Calculated properties

With r²SCAN0, we obtain for CsYIn₂I₄Br₂ (P1, no. 1) (ε = +2% along [001], all other strain components zero) a computed band gap of 3.91 eV.
Calculations on ZrNb2C (Cmmm) with PET-OMat-S (machine-learned potential) (remark: without LO-TO splitting) yield a highest zone-center phonon frequency of 665 cm⁻¹.